Relaxed structures from a DFT study of atomic I adsorbed on Al-terminated Al3Ta(110) precovered with 8.6 C per nm²

They can include metastable forms and reference structures, such as a clean host or a free molecule. Learned potentials proposed many of the starting structures, and made any amorphous part.

A slab (Al66C12ITa18), relaxed in rev-vdW-DF2 with the first 48 atoms held:
97
Lattice="10.8783 0 0 -2.7196 12.8247 0 0 0 25" pbc="T T F"
Al 1.36 2.138 6
Al 4.079 2.138 6
Al 6.799 2.138 6
Al 9.518 2.138 6
Al -1.36 6.412 6
Al 1.36 6.412 6
Al 4.079 6.412 6
Al 6.799 6.412 6
Al -1.36 10.687 6
Al 1.36 10.687 6
Al 4.079 10.687 6
Al 6.799 10.687 6
Al 0 0 7.36
Ta 2.72 0 7.36
Al 5.439 0 7.36
Ta 8.159 0 7.36
Ta 0 4.275 7.36
Al 2.72 4.275 7.36
Ta 5.439 4.275 7.36
Al 8.159 4.275 7.36
Al 0 8.55 7.36
Ta 2.72 8.55 7.36
Al 5.439 8.55 7.36
Ta 8.159 8.55 7.36
Al 1.36 2.138 8.72
Al 4.079 2.138 8.72
Al 6.799 2.138 8.72
Al 9.518 2.138 8.72
Al -1.36 6.412 8.72
Al 1.36 6.412 8.72
Al 4.079 6.412 8.72
Al 6.799 6.412 8.72
Al -1.36 10.687 8.72
Al 1.36 10.687 8.72
Al 4.079 10.687 8.72
Al 6.799 10.687 8.72
Ta 0 0 10.079
Al 2.72 0 10.079
Ta 5.439 0 10.079
Al 8.159 0 10.079
Al 0 4.275 10.079
Ta 2.72 4.275 10.079
Al 5.439 4.275 10.079
Ta 8.159 4.275 10.079
Ta 0 8.55 10.079
Al 2.72 8.55 10.079
Ta 5.439 8.55 10.079
Al 8.159 8.55 10.079
Al 1.305 2.13 11.254
Al 4.028 2.139 11.276
Al 6.722 2.127 11.307
Al 9.447 2.082 11.255
Al -1.386 10.727 11.447
Al 4.071 10.734 11.44
Al 1.442 6.317 11.542
Al 6.854 6.338 11.522
Al 4.125 6.437 11.483
Al 1.397 10.738 11.454
Al -1.295 6.428 11.553
Al 6.812 10.825 11.66
Ta 2.579 0.201 12.719
Ta 7.983 0.222 12.674
Al 8.159 3.789 12.818
Ta 0.058 4.019 12.83
Ta 2.763 8.537 12.812
Al 0.011 8.822 12.831
Ta 5.507 4.12 12.872
Ta 8.102 8.58 12.86
Al 5.393 8.746 12.89
Al 10.767 0.333 12.965
Al 5.366 0.374 13.011
C 0.086 10.867 13.071
Al 2.671 3.475 13.203
C 1.167 2.129 13.315
C 6.634 2.212 13.455
C 1.562 5.281 13.483
C 7.067 5.354 13.492
C 4.271 7.173 13.565
C -1.169 7.273 13.62
C 7.74 10.297 13.859
Al 3.916 10.855 14.095
Al 0.715 6.893 14.333
C 9.469 3.717 14.439
C 4.129 3.964 14.438
Al 3.275 5.733 14.419
Al 8.818 5.696 14.45
Al 6.107 6.811 14.407
C 3.959 0.581 14.511
C 9.46 0.614 14.522
Al -1.413 11.149 14.453
Al 6.381 11.495 14.67
Al 8.181 2.105 14.821
Al 1.286 11.351 14.756
Al 4.957 2.246 14.896
Al -0.068 2.104 14.966
Al 2.162 0.656 15.469
I 6.628 2.151 17.026

A slab (Al66C12ITa18), relaxed in rev-vdW-DF2 with the first 48 atoms held:
97
Lattice="10.8783 0 0 -2.7196 12.8247 0 0 0 25" pbc="T T F"
Al 1.36 2.138 6
Al 4.079 2.138 6
Al 6.799 2.138 6
Al 9.518 2.138 6
Al -1.36 6.412 6
Al 1.36 6.412 6
Al 4.079 6.412 6
Al 6.799 6.412 6
Al -1.36 10.687 6
Al 1.36 10.687 6
Al 4.079 10.687 6
Al 6.799 10.687 6
Al 0 0 7.36
Ta 2.72 0 7.36
Al 5.439 0 7.36
Ta 8.159 0 7.36
Ta 0 4.275 7.36
Al 2.72 4.275 7.36
Ta 5.439 4.275 7.36
Al 8.159 4.275 7.36
Al 0 8.55 7.36
Ta 2.72 8.55 7.36
Al 5.439 8.55 7.36
Ta 8.159 8.55 7.36
Al 1.36 2.138 8.72
Al 4.079 2.138 8.72
Al 6.799 2.138 8.72
Al 9.518 2.138 8.72
Al -1.36 6.412 8.72
Al 1.36 6.412 8.72
Al 4.079 6.412 8.72
Al 6.799 6.412 8.72
Al -1.36 10.687 8.72
Al 1.36 10.687 8.72
Al 4.079 10.687 8.72
Al 6.799 10.687 8.72
Ta 0 0 10.079
Al 2.72 0 10.079
Ta 5.439 0 10.079
Al 8.159 0 10.079
Al 0 4.275 10.079
Ta 2.72 4.275 10.079
Al 5.439 4.275 10.079
Ta 8.159 4.275 10.079
Ta 0 8.55 10.079
Al 2.72 8.55 10.079
Ta 5.439 8.55 10.079
Al 8.159 8.55 10.079
Al 1.308 2.129 11.277
Al 4.013 2.128 11.29
Al 6.745 2.116 11.341
Al 9.465 2.091 11.252
Al -1.403 10.681 11.402
Al -1.348 6.384 11.497
Al 4.121 6.479 11.541
Al 4.034 10.729 11.455
Al 6.797 10.754 11.456
Al 1.464 6.347 11.596
Al 6.855 6.355 11.553
Al 1.307 10.72 11.558
Ta 2.585 0.178 12.73
Al 0.04 8.438 12.727
Ta 8.163 0.153 12.786
Al 8.161 3.895 12.763
Ta 0.049 4.093 12.783
Ta 8.189 8.548 12.8
Ta 5.444 4.104 12.908
Ta 2.73 8.692 12.867
Al 5.439 8.79 12.909
Al -0.038 0.423 12.973
Al 5.408 0.353 12.967
Al 2.643 3.457 13.221
C 1.18 2.115 13.382
C 6.534 2.19 13.463
C 1.579 5.232 13.473
C 7.001 5.311 13.529
C -1.167 7.079 13.592
C 4.269 7.195 13.593
C 1.097 9.867 13.747
Al -0.843 10.385 14.038
Al 7.39 10.93 14.071
Al 4.318 10.889 14.202
C -1.649 12.104 14.249
C 9.344 0.819 14.3
C 9.407 3.744 14.442
Al 3.273 5.735 14.424
Al 6.145 6.866 14.362
C 4.096 3.928 14.478
Al 8.718 5.67 14.532
C 3.934 0.425 14.552
Al 0.591 6.606 14.554
Al 8.048 2.224 14.799
Al 4.88 2.169 14.89
Al 1.873 11.335 14.888
Al -0.163 2.224 14.961
Al 1.994 0.708 15.32
I 6.591 2.163 17.035

A slab (Al66C12Ta18), relaxed in rev-vdW-DF2 with the first 48 atoms held:
96
Lattice="10.8783 0 0 -2.7196 12.8247 0 0 0 25" pbc="T T F"
Al 1.36 2.138 6
Al 4.079 2.138 6
Al 6.799 2.138 6
Al 9.518 2.138 6
Al -1.36 6.412 6
Al 1.36 6.412 6
Al 4.079 6.412 6
Al 6.799 6.412 6
Al -1.36 10.687 6
Al 1.36 10.687 6
Al 4.079 10.687 6
Al 6.799 10.687 6
Al 0 0 7.36
Ta 2.72 0 7.36
Al 5.439 0 7.36
Ta 8.159 0 7.36
Ta 0 4.275 7.36
Al 2.72 4.275 7.36
Ta 5.439 4.275 7.36
Al 8.159 4.275 7.36
Al 0 8.55 7.36
Ta 2.72 8.55 7.36
Al 5.439 8.55 7.36
Ta 8.159 8.55 7.36
Al 1.36 2.138 8.72
Al 4.079 2.138 8.72
Al 6.799 2.138 8.72
Al 9.518 2.138 8.72
Al -1.36 6.412 8.72
Al 1.36 6.412 8.72
Al 4.079 6.412 8.72
Al 6.799 6.412 8.72
Al -1.36 10.687 8.72
Al 1.36 10.687 8.72
Al 4.079 10.687 8.72
Al 6.799 10.687 8.72
Ta 0 0 10.079
Al 2.72 0 10.079
Ta 5.439 0 10.079
Al 8.159 0 10.079
Al 0 4.275 10.079
Ta 2.72 4.275 10.079
Al 5.439 4.275 10.079
Ta 8.159 4.275 10.079
Ta 0 8.55 10.079
Al 2.72 8.55 10.079
Ta 5.439 8.55 10.079
Al 8.159 8.55 10.079
Al 6.724 2.125 11.245
Al 9.464 2.09 11.249
Al 1.306 2.139 11.274
Al 4.013 2.138 11.274
Al -1.384 10.727 11.445
Al 4.069 10.734 11.443
Al 1.453 6.305 11.548
Al 6.869 6.333 11.515
Al 4.126 6.434 11.487
Al 1.399 10.738 11.463
Al -1.285 6.427 11.553
Al 6.816 10.825 11.653
Ta 2.577 0.194 12.722
Ta 7.982 0.277 12.688
Ta 5.513 4.053 12.843
Ta 2.761 8.529 12.811
Al 0.006 8.822 12.837
Al 8.161 3.661 12.881
Ta 0.065 4.02 12.859
Ta 8.104 8.584 12.856
Al 5.395 8.758 12.904
Al 10.753 0.347 12.988
Al 5.343 0.426 13.023
C 0.08 10.87 13.079
Al 2.69 3.374 13.326
C 1.138 2.093 13.371
C 6.65 2.188 13.366
C 7.073 5.307 13.435
C 1.602 5.234 13.529
C 4.279 7.178 13.573
C -1.161 7.257 13.62
C 7.71 10.305 13.849
Al 3.876 10.862 14.099
Al 0.733 6.873 14.298
Al 3.352 5.675 14.385
Al 8.803 5.676 14.413
Al 6.135 6.779 14.354
C 3.963 0.625 14.543
C 9.347 0.613 14.528
C 9.451 3.725 14.468
C 4.205 3.908 14.481
Al -1.433 11.159 14.463
Al 6.333 11.478 14.684
Al 1.256 11.393 14.778
Al 7.947 2.047 15.03
Al -0.207 2.113 14.983
Al 5.163 2.229 15.06
Al 2.122 0.755 15.416
